Computed values

Within PW6B95-D3(BJ)//ωB97X-D3(BJ), the addition reaction MoO2Br2 + BCl3 → MoO(BCl2O)Br2Cl in the gas phase (remark: not checked against measurements) is found to have a molar reaction enthalpy Δ_rH at T = 298 K of -49.3 kJ mol⁻¹.